wurtzite GaN, gallium–nitrogen divacancy (V_Ga–V_N), charge +2, spin 1, about Cs symmetry, nucleus: Ga with 4 N at 1.93 to 1.95 Å, 1.93 Å from the atom with the most spin, mean of 2 alike by DD-PBE0 on HSE06 geometries -> quadrupole coupling eQVzz/h of ⁶⁹Ga 11.8 MHz, net spin on the atom (in its Voronoi cell) -0.005 electrons
D024 ZrPd3 (P63/mmc), r2SCAN structure by r2SCAN + Boltzmann transport with a constant mean free path (remark: this method missed its lab check; a component's sign depends on the scattering that is assumed) -> ordinary weak-field Hall coefficient at 295 K (negative if electron-like) (field along a) -1.47 ×10⁻¹⁰ m³/C, ordinary weak-field Hall coefficient at 295 K (negative if electron-like) (field along c) 17.0 ×10⁻¹⁰ m³/C, ordinary weak-field Hall coefficient at 295 K (negative if electron-like) (averaged over directions) 4.68 ×10⁻¹⁰ m³/C
neutral Mg atom interacting with a neutral Tl atom in vacuum, lowest-lying state found, measured from the free-atom dissociation limit by scalar-relativistic PBE0 (remark: not checked against measurements) -> interaction energy (0.6 Å apart) 813.8 eV, interaction energy (0.7 Å apart) 486.6 eV, interaction energy (0.8 Å apart) 306.6 eV
gas-phase reaction Cd(NEtMe)2 → CdH(NEtMe) + MeN=CHMe by ωB97M(2)//PBE0-D3(BJ) (remark: not checked against measurements) -> reaction enthalpy at 298 K 50.7 kJ/mol
amorphous indium zinc oxide (1:2 In:Zn) with one O replaced by N, O site, originally CN = 3 with r(O–Zn) = 1.86, 1.90, 1.90 Å, E_C − E_F = 0, w.r.t. ½N2 and ½O2 by hybrid DFT (HSE06) (remark: a learned potential made the glass; not checked against measurements, and a related check on crystals missed; a single hole may be bound too weakly; one site in one model) -> formation energy (charge 0) 4.51 eV
lone Ag adatom on a suspended 1H-MoS2 sheet, one layer thick, strained 4% in biaxial tension, with two nearest S vacancies on opposite surfaces by rev-vdW-DF2 on r2SCAN+rVV10 geometries (remark: the same calculation in r2SCAN+rVV10 missed its lab check) -> binding energy (at its deepest site, against the free atom, positive if bound) 2.56 eV, energy relative to the free atom (at the transition state for passing through) -0.65 eV, energy relative to an adatom on the pristine sheet (at its deepest site) -1.83 eV, energy relative to an adatom on the pristine sheet (at the transition state for passing through) 0.08 eV
SiH3(NMe2) adsorbed on fluorinated monoclinic HfO2(001), with 7.6 bridging F per nm², coverage 0.95 per nm², reacted: split into SiC2H8N (on Hf and O) and H (on Hf), 1 Si-H bond opened by rev-vdW-DF2//r2SCAN+rVV10 (remark: not checked against measurements; one of several forms of this termination; the surface is metastable, as it has a lower form; other products may be lower) -> reactive adsorption energy from the gas (negative if exothermic) -1.05 eV
hafnon (HfO4Si), F–H defect pair (F_O–H_i), defect charge 0, C1 point symmetry by HSE06 at r2SCAN's lattice -> bond length H-Si (at the defect, 96-site cell, one k-point) 1.452 Å, bond length F-H (at the defect, 96-site cell, one k-point) 2.011 Å
one scandium atom on a suspended hexagonal BN single layer with one nitrogen monovacancy, binding site reached from above the sheet by r2SCAN+rVV10 (remark: this method missed its lab check) -> height above the sheet's mid-plane 2.03 Å
bare α-Al2O3(0001), C atom (bonded to H, O and 2 C; one of 4 alike) of intact adsorbed Ti(OiPr)4, coverage 0.73 per nm² by HSE06 ΔSCF on r2SCAN+rVV10 geometries (remark: not checked against measurements) -> core-level C 1s binding-energy shift (relative to C bonded to H, O and 2 C in gaseous Ti(OiPr)4) -0.29 eV
SiCl3OCH(CH2N(CH3)2)(CH3) adsorbed on the nickel-terminated (100) surface of δ-phase Ni2Si (indexed with b < a < c) by detailed balance with unit sticking on r2SCAN+rVV10//rev-vdW-DF2 (remark: the same calculation in rev-vdW-DF2 missed its lab check on binding energies) -> log10 of the desorption rate constant in s⁻¹ (200 °C) -1.6, log10 of the desorption rate constant in s⁻¹ (300 °C) 1.9, log10 of the desorption rate constant in s⁻¹ (400 °C) 4.3
MeOH adsorbed on β-Si3N4(0001) with 6.0 OH and 6.0 NH per nm², coverage 0.67 per nm², intact by r2SCAN+rVV10 (remark: the surface is metastable, as it has a lower form) -> deformation energy of the surface 0.33 eV, deformation energy of the adsorbate 0.02 eV, interaction energy of the deformed adsorbate and surface -1.06 eV, nonlocal dispersion term of the adsorption energy -0.14 eV, zero-point energy change on adsorption 0.07 eV, highest harmonic wavenumber of the adsorbate 3480 cm-1
C2H4 adsorbed on bare anatase TiO2(101), coverage 0.86 per nm², intact by RPBE-D3//r2SCAN+rVV10 -> adsorption energy (negative if bound) -0.52 eV
the gas-phase dissociative electron attachment e⁻ + AlCl2(NH3) → AlCl(NH3) + Cl⁻ by r2SCAN-D4//ωB97X-D3(BJ) (remark: not checked against measurements) -> thermochemical threshold energy at 0 K 0.46 eV
gas-phase dissociation SiH(NHtBu)2 → Si(NHtBu)2 + H by B2GP-PLYP-D3(BJ)//ωB97X-D3(BJ) (remark: not checked against measurements) -> bond dissociation energy at 0 K 1.69 eV
isolated slab with 8 metal-atom layers built from bulk ferroelectric Pca21 Hf0.5Zr0.5O2 in the (110) orientation, polar axis c, Hf and Zr in alternate planes, in-plane lattice relaxed, with areas as cut, bare by r2SCAN+rVV10 (remark: the same calculation in HSE06 missed its lab check; the k-mesh can miss a band edge) -> ionisation energy (from the bulk band edge, mean of both faces) 6.23 eV
La4B2CI5 (C2/m), r2SCAN structure, axes b < c < a by DFT (PBEsol) (remark: without dispersion, so weakly bound layers or chains may lie too far apart) -> product ρλ of resistivity and mean free path (constant mean free path, from the conductivity's mean over directions) 117 ×10⁻¹⁶ Ω m²
stack of α-In2Se3-type Ga2Se3 (fourfold side down), α-In2Se3-type Ga2Se3 (fourfold side up) and α-In2Se3-type Ga2Se3 (fourfold side up) (bottom to top) in AbBcA BaCcB CbAaC stacking, registry given bottom first, anions in caps by rev-vdW-DF2 with spin-orbit coupling (remark: not checked against measurements; rough, as the gap is nearly or fully closed) -> mean electrostatic potential at layer 2's atoms minus layer 1's (from the bottom) -4.2 mV, mean electrostatic potential at layer 3's atoms minus layer 2's (from the bottom) 854.4 mV
attack of HF2⁻ on SiF3-CH2SiH3 (a cluster representing SiC or SiCO) with Si–C cleavage in water, 3 additional explicit water molecules, 1 M etchant, associative mechanism by LC-ωPBE-D3(BJ)/SMD//B3LYP-D4 (remark: this method missed its lab check) -> Gibbs energy of the product complex relative to the separated reactants (25 °C) -81.5 kJ/mol
(10-14)-oriented NiCl2 surface, reaction NiBr* + Cl* + HBr(g) → NiBr2* + HCl(g) at a top Ni atom (originally bonded to 5 Cl), 1.44 nm^2 surface supercell by rev-vdW-DF2//r2SCAN+rVV10 (remark: not checked against measurements) -> reaction energy of the ligand's uptake -0.15 eV
SiO2 (amorphous, low density), one He atom, at the migration bottleneck of one glass model, centred 2.83 Å from the nearest atom before gas insertion, tightest contact 2.85 Å from guest He to host O by PBE0-D3(BJ) on r2SCAN+rVV10 geometries (remark: not checked against measurements; the glass is a bond-switching model; what the saddle joins is unconfirmed) -> barrier to permeation (highest point of the easiest path through the glass, relative to the free gas) -0.04 eV, barrier to diffusion (highest point of the easiest path through the glass, relative to the lowest site) 0.01 eV
gas-phase reaction GaH2(NEt2) → GaH(NEt2) + H by a collision-limit estimate on ωB97M(2)//PBE0-D3(BJ) (remark: not checked against measurements) -> log10 of an upper bound on the high-pressure rate constant in s⁻¹ (200 °C) -21.0, log10 of an upper bound on the high-pressure rate constant in s⁻¹ (300 °C) -14.4, log10 of an upper bound on the high-pressure rate constant in s⁻¹ (400 °C) -9.7
H-covered diamond(100) at 15.8 H atoms/nm², starting from the clean (2×1) symmetric-dimer surface, removal of one surface atom as CH4(g), 1.01 nm^2 surface supercell by RPBE//r2SCAN+rVV10 (remark: not checked against measurements; an upper bound; r2SCAN+rVV10's magnetism here may be an artefact) -> removal energy (at the easiest site found, with any ligands taken from the surface) 7.75 eV
Lu-doped zinc-blende GaN (50% of cations replaced), 0 GPa, Ga24Lu24N48 quasirandom supercell, single configuration by DFT (r2SCAN) (remark: the same calculation in HSE06 missed its lab check) -> computed band gap (counting any defect levels) 2.32 eV